Calculated properties

Formula & Space group & Functional & Enthalpy of formation [eV atom⁻¹] \\
\hline
zirconium niobium chromium nitride (ZrNb3CrN5) & No. 44 & DFT-PBEsol & -1.22 \\